| Crystal | Case | Theory | Remark | Infrared intensity (per cell, field normal to the surface) [km/mol] |
|---|---|---|---|---|
| α-cristobalite SiO$_2$(101) surface with 4.9 single silanol groups per nm² | band of the skeletal bend at CH bonded to two C and Hf (mixed with the bend of CH bonded to two C and Hf; skeletal bend at Hf bonded to five C and three O; the higher in wavenumber of 2 such; 2 modes per cell) at the reacting site after the step O-Hf(C5H5)(NMe2)(OH)* + H2O → O-Hf(C5H5)(OH)2* + HNMe2 (earlier: HfCp(NMe2)3 binds at O-H and loses NMe2 as HNMe2, then H2O replaces the grafted group's NMe2 with OH, releasing HNMe2), simulation cell of 1.6 nm² | rev-vdW-DF2 | not checked against measurements; the product may have lower forms | 0.1 |